Calculated properties

hydroxylated (101) face of α-cristobalite SiO2 with 4.9 OH nm⁻² present as single silanols, band of the Si-O stretch of OH bonded to Si (mixed with the motion of the slab's own bonds; one mode per cell) at the reacting site before the step O-HfCl3* + MeOH → O-HfCl2(OMe)* + HCl (earlier: HfCl4 binds at O-H and loses Cl as HCl), 1.6 nm² per periodic cell
functional: PBEsol
remark: not checked against measurements; rough, from few k-points
per-cell infrared absorption intensity summed over x and y in the surface plane: 37 km/mol

BHCl2* → BHCl* + Cl* on Rh(100)
functional: rev-vdW-DF2
remark: this method missed its lab check; further bonds break past the saddle
forward activation barrier from the adsorbed reactant: 0.00 eV
TS energy vs. gas-phase reactant: -1.95 eV

cadmium telluride (CdTe) in F-43m, Ag interstitial at the Cd-core 30° Shockley partial dislocation, Burgers vector 1/6⟨112⟩, line along ⟨110⟩, glide plane (111), core structure: glide set, unreconstructed, one defect per 18.5 Å of line
functional: dielectric-dependent r2SCAN hybrid on r2SCAN geometries
remark: the same calculation in r2SCAN missed its lab check in Si; only the best place tried, as it's hardly bound or is repelled; includes the potential of a charged line, which depends on the cell
binding energy to the dislocation in charge state +1 (positive = attractive): -0.18 eV

otherwise H-saturated Si(110), reaction SiH3CH3(g) → SiH2CH3* + H* (dissociative adsorption) at two top atoms that face each other across a trough (bare Si and bare Si), in-plane supercell area 1.25 nm²
functional: RPBE//r2SCAN+rVV10
remark: not checked against measurements
adsorption energy of the reactant before it reacts (negative values mean binding): 0.22 eV
reaction energy with the separated reactants as the zero of energy, to the product: -1.79 eV

ScAl2 in Fd-3m
functional: r2SCAN
remark: not checked against measurements
bulk ballistic conductance per unit area along [01-1] at 300 K: 0.544 ×10¹⁵ S/m²

zirconium orthosilicate (ZrSiO4) in I4_1/amd, interstitial H, charge 0, spin 1/2, about C1 symmetry, nucleus: Zr with 8 O at 2.16 to 2.34 Å and 1 H at 2.53 Å, with the most spin
functional: HSE06
remark: hardly checked against measurements for such a metal; this charge is never the stable one; much of the isotropic part may be the PAW potential's error; the isotropic part is numerically unsure by about 3 MHz; the orbital term is left out, and may be large; the isotropic part lacks core polarization
⁹¹Zr isotropic hyperfine coupling constant: 160 MHz

bixbyite In2O3 in Ia-3, Be on In's site, charge +1, spin 1, on the In site with 6 O at a mean 2.19 Å, about C1 symmetry, nucleus: In with 6 O at 2.11 to 2.20 Å, 2.17 Å from the atom with the most spin
functional: HSE06
remark: a lower, rearranged state exists; the isotropic part lacks core polarization
Fermi contact hyperfine parameter a of ¹¹⁵In: -60.0 MHz
¹¹⁵In anisotropic HF coupling A_aniso (A∥ = A_iso + 2A_aniso): -1.78 MHz

gaseous Y(NMe2)3, name: tris(dimethylamido)yttrium
functional: binary-encounter-Bethe (BEB) theory on Hartree-Fock orbitals with an ωB97M-V threshold
remark: not checked against measurements
50 eV total electron ionisation (EI) cross-section: 26.5 Å²
70 eV total electron ionisation (EI) cross-section: 28.1 Å²
100 eV total electron ionisation (EI) cross-section: 27.5 Å²
200 eV total electron ionisation (EI) cross-section: 21.8 Å²
500 eV total electron ionisation (EI) cross-section: 12.8 Å²
1000 eV total electron ionisation (EI) cross-section: 7.77 Å²

bare Ta(110), Si atom (in H3NSi3; bonded to H, N and Si, and to 3 Ta of the surface; one of 2 alike) of reacted trisilylamine (split into H3NSi3 (on Ta) and 6 × H (on Ta)), coverage 0.81 per nm²
functional: r2SCAN on r2SCAN+rVV10 geometries
remark: other products may be lower
ground-state Bader charge of Si: 0.76 e
atoms-in-molecules (AIM) charge on Si with the core vacancy present and its charge counted: 0.14 e
ΔN_Bader of the adsorbate (core-hole state minus ground state, overestimates charge transfer): 1.06
CLS_max − CLS_min for Si 2p3/2 over like atoms (initial state): 0.23 eV

F diffusion along the Σ7 (321)[-111] symmetric tilt grain boundary in bcc W
functional: r2SCAN
remark: this method missed its lab check
E_segr vs the solute in its ground-state site in bulk W (<0 = bound): -3.27 eV

atomic layer deposition (thermal) of cobalt on Co(0001) from the amidinate Co(iPr-amd)2 and then Si2H6, doses: 10 Pa for 2 s then 100 Pa for 10 s, with 5 s purges, iPr-amd: N,N'-diisopropylacetamidinate
functional: a mean-field microkinetic model on optB88-vdW//rev-vdW-DF2 (worse than guessing on published processes)
remark: this model missed its lab check; the precursor already loosens a ligand as it lands; the model has no sink for the precursor's carbon, so any that stays limits growth; saturation is unsure, as dense layers rebuild the surface; no growth of Co, with solid Si3N4 favoured; that may be false, as this functional puts deposition too far uphill
net areal density of Co atoms added per cycle at 100 °C: 0.00 atoms/nm²

ZnO in P63mc, wurtzite structure, under a constant hydrostatic tension of 2 GPa, in shear on (0001) along [1-100], other stresses relaxed, stress and strain counted from the hydrostatic state
functional: PBEsol
Cauchy shear stress τ under 36.8% shear deformation: 8.12 GPa

OH-terminated m-HfO2(-111) (terminal OH: 2.3 nm⁻², bridging OH: 2.3 nm⁻²), surface Hf atom (bonded to 6 O, and to N of the adsorbate; 1.5 Å below the adsorbate-free surface's top heavy atom) beside the adsorbed product of the step O-W(NtBu)2(NMe2)* + H2O → O-W(NtBu)2(OH)* + HNMe2 (earlier: W(NtBu)2(NMe2)2 binds at O-H and loses NMe2 as HNMe2), adsorbed at a surface density of 0.76 × 10¹⁴ per cm²
functional: HSE06 ΔSCF on r2SCAN+rVV10 geometries
remark: its lab check passed, but had no case like this; its calibration, in a metal, may not carry over; the product may have lower forms; less sure for a transition metal in a compound
Hf 4f7/2 binding energy (referenced to the vacuum level of the adsorbate-free surface, calibrated to one measured line): 21.56 eV

Ru substituting for Ti at the coincidence interface of C54 TiSi2(001) with Si-terminated 3C-SiC(111), one solute atom per 0.59 nm², matched at 3:7 surface cells, rotated by 10.7°, SiC strained by 1.6% and 1%, with a the shortest axis and c the longest
functional: r2SCAN
remark: not checked against measurements; an idealized interface, with no sites tried inside the SiC
minimum segregation energy over all sites, relative to a substitutional site in bulk TiSi2 (negative if bound): -0.90 eV

conversion of H2O* and O* into 2 OH* on RuAl(110) terminated by both aluminum and ruthenium
functional: rev-vdW-DF2
remark: this method missed its lab check
ΔE‡ from the separately adsorbed reactants: 0.30 eV

wurtzite aluminum nitride, complex of interstitial N and a B substitutional on Al, charge +1, spin 1, about Cs symmetry, nucleus: N with 1 N at 1.27 Å, 1 B at 1.62 Å and 1 Al at 2.02 Å, part of the defect and with the most spin
functional: r2SCAN on HSE06 geometries
remark: the ground state is unsure; in a test radical the isotropic part was over 25% off the all-electron value
¹⁴N Fermi contact hyperfine constant: 26.6 MHz
dipolar hyperfine coupling T of ¹⁴N (A∥ = A_iso + 2T): 14.6 MHz

Ru in P63/mmc, randomly placed Sn atoms on Ru sites, 6.2 per 100 lattice sites, atoms at rest, averaged over directions
functional: LDA + Kubo-Greenwood on PBEsol geometries
residual electrical resistivity: 52.7 micro-ohm cm
residual resistivity per unit defect concentration: 8.4 μΩ cm per % of sites

rhombohedral BaTiO3 in R3m, interstitial W
functional: HSE06
remark: the guest may have taken a host atom's site; this charge state isn't settled
d_min(W–O), q = +6: 1.82 Å
d_min(W–O), q = +5: 1.83 Å
d_min(W–O), q = +3: 1.86 Å
d_min(W–O), q = +2: 1.86 Å

extra Ni atom in porous OSG (SiCOH) with CH3:Si = 2:3, E_F = E_g/2 above the VBM
functional: r2SCAN
remark: not checked against measurements; the glass is a bond-switching model; a higher charge may be more stable
minimum-energy charge state q: 1 e

third intermediate in the aqueous oxidation of the Ge-Sn bond of GeF3-SnH3 (a cluster model of GeSn) by HO2⁻, 3 further explicit waters, etchant at 1 mol/L, multistep oxidation; at this point: adduct
functional: ωB97M-V/SMD//B3LYP-D4
Wiberg bond index (WBI) for the Ge-Sn bond to the departing group: 0.87
charge of the central Ge in Knizia's intrinsic atomic orbital scheme: 1.34 e
q_IAO(leaving Sn): 0.54 e
Wiberg index of the Ge–O bond just formed: 0.67

baddeleyite (zirconium oxide), complex of an Y substitutional on Zr and a N substitutional on O, charge +4, at a 3-fold site of O, C1 symmetry, local vibrational mode: the 3rd highest of 3
functional: r2SCAN
remark: the structure may be metastable in r2SCAN
fraction of the mode's kinetic energy on one O atom 1.25 Å from the defect N atom: 0.45
fraction of the mode's kinetic energy on one O atom 1.27 Å from the defect N atom: 0.40
fractional contribution of the defect's nitrogen atom to the kinetic energy of the mode: 0.14

chlorinated α-Al2O3(0001), with 5.1 terminal Cl and 5.1 bridging OH per nm², reaction O-H* + AlCl3 → O-AlCl2* + HCl (first ligand exchange), 1.37 nm² cell
functional: r2SCAN+rVV10
newly formed Al–O bond distance in the final state: 1.92 Å

the reaction 7 Al(CH3CH(CH2)CH3)3(g) + 2 Ni(CH2CHCH2)2(g) → Ni2Al3(s) + 4 Al(CH3CH(CH2)CH3)2(CH2CHCH2)(g) + 13 CH3C(CH2)CH3(g) + 13/2 H2(g)
functional: ωB97M-V with measured sublimation enthalpies and rev-vdW-DF2's formation energy of the solid
remark: this method missed its lab check
reaction enthalpy at 298 K: 3.02 eV

tantalum mononitride (TaN) in P-62m, F interstitial migration, F pushing N off its site, fastest, nearly isotropic direction, F2 pressure 1 bar, treated as dilute with compound formation neglected
functional: PBEsol + harmonic transition-state theory on rescaled r2SCAN geometries and vibrations
remark: not checked against measurements; a lower path may have been missed; beyond the dilute limit, so only a formal value
base-10 logarithm of the permeability in atoms per meter per second at 100 °C: -31.2
base-10 logarithm of the permeability in atoms per meter per second at 400 °C: -9.1
base-10 logarithm of the permeability in atoms per meter per second at 800 °C: 1.1

hexagonal lanthanum(III) oxide, complex of interstitial H and a Zr substitutional on La, charge +1, spin 1/2, about C1 symmetry, nucleus: La with 7 O at 2.33 to 2.87 Å and 1 H at 2.69 Å, 2.69 Å from the atom with the most spin
functional: PBEsol on HSE06 geometries
remark: this charge is never the stable one
integrated spin magnetization in the atom's Voronoi volume: 0.041 electrons

the reaction Ir(acac)3* → Ir(acac)2* + acac* on Ir(211) precovered with 5.5 H per nm², 1.82 nm² cell, acac: acetylacetonate
functional: rev-vdW-DF2
remark: this method missed its lab check on clean surfaces' barriers; any barrier to entering the layer is left out; DFT didn't follow the whole path
TS energy vs. gas-phase reactant: -0.74 eV

rutile TiO2 with 1 Gd for Ti and 1 interstitial H in 16 formula units, lowest arrangement found, stress-free, space group P1, the ideal rutile cell's axes a ≤ b, single domain at 0 K and fixed strain
functional: LDA
remark: the same calculation in r2SCAN+rVV10 missed its lab check; the rutile cell can't hold a distortion that may lower it; seems to include a switch that may be irreversible; the cell is polar, so this may be a frozen ferroelectric's response; undoped rutile TiO2 comes out much too soft
dielectric constant along c between fields of ±1 MV/cm: 222
P(1 MV/cm) − P(0) along c in the stiffer sense: 14.73 μC cm⁻²
volumetric energy density stored at a c-axis bias of 1 MV/cm of the stiffer polarity: 6.81 J/cm³
change in c-axis polarization on applying 1 MV/cm along c with the softer polarity: 24.32 μC cm⁻²
stored energy density at 1 MV/cm along c (softer field polarity): 11.04 J/cm³

β-ZrF4(100) surface, ligand transfer F* + TiCl4 → Cl* + TiFCl3, which hands Cl to a top Zr atom (originally bonded to 6 F; already with 2 Cl in place of as many F), 1.54 nm² slab cell
functional: r2SCAN+rVV10
remark: other bonds change too
zero-point vibrational energy correction to the overall reaction energy, separated reactants to separated products: 0.00 eV

anatase polymorph of TiO2 with 1 In and 1 Ta incorporated substitutionally at Ti sites for every 16 formula units, lowest-energy configuration found, zero stress, SG Pm, ideal anatase axes a ≤ b, single-domain, 0 K, strain held fixed
functional: PBEsol
remark: the same calculation in r2SCAN+rVV10 missed its lab check; functionals disagree on whether it's polar; the cell is polar, so this may be a frozen ferroelectric's response
effective dielectric constant along the b axis over a ±1 MV/cm field range: 69.5
electric-field-induced polarisation in the b direction under 1 MV/cm: 6.07 μC cm⁻²
ESD at 1 MV/cm along b: 2.91 J/cm³

CH3OH(ads) → CH2OH(ads) + H(ads) on Mo(110) at a C6H6 precoverage of 1.7 nm⁻², slab cell with a surface area of 1.75 nm²
functional: r2SCAN+rVV10//rev-vdW-DF2
remark: the same calculation in rev-vdW-DF2 missed its lab check on clean surfaces' barriers
forward activation barrier from the adsorbed reactant: 0.67 eV
activation barrier for the back reaction starting from separately adsorbed products: 1.37 eV

monolayer hexagonal BN (h-BN), freestanding, one impact of a neutral 25 eV Ne atom, incident along the normal, aimed at a point 0.1 Å from the highest B atom, on a line that passes 0.10 Å from B at the top and 1.38 Å from N at the top, slab at 0 K, at the moment of the greatest force on the projectile
functional: r2SCAN molecular dynamics
remark: one trajectory, not a mean
force F exerted on the projectile: 47.8 eV/Å
projectile–nearest B distance: 1.05 Å
depth of the impinging particle referenced to the topmost atom of the host (positive downwards): -0.85 Å
E_kin,proj: 4.63 eV

cleavage of CH3CH(CH3)NH2* into CH3CH(CH3)NH* and H* on the Al/Cu-terminated (101) surface of θ-phase CuAl2
functional: optB88-vdW//rev-vdW-DF2
remark: not checked against measurements
energy change of the surface reaction, each species adsorbed on its own: -0.30 eV